DFT results

Calculations on the nearest metal to an H on metal at an O vacancy holding one H (charge -1; with two electrons trapped on metals) in amorphous In-Ga-Zn oxide (In:Ga:Zn = 2:1:2) with LAK ΔSCF on r2SCAN geometries (remark: not checked against measurements; a learned potential made the glass; most sites may ionize in a larger cell; some sites include a lasting rearrangement of the glass; most sites are probably less stable than at charge +1) yield a scatter (1σ) of the core-level Ga 2p binding-energy shift (over 7 sites where that is Ga) of 0.22 eV.